DFT results

[HSE06] Na2LaPuSe4 (space group P2/m): calculated direct band gap = 2.48 eV
[HSE06] K1 Na3 O5 Tc1 (space group C2/m): calculated direct band gap = 1.87 eV
[HSE06] Ga2 I6 Sr1 (space group R3): calculated direct band gap = 3.51 eV, calculated E_g (with SOC) = 3.31 eV, calculated minimum direct band gap with spin-orbit coupling = 3.40 eV
[HSE06] Cl3 H1 K4 (space group Cmmm): calculated direct band gap = 5.31 eV, calculated E_g (with SOC) = 5.12 eV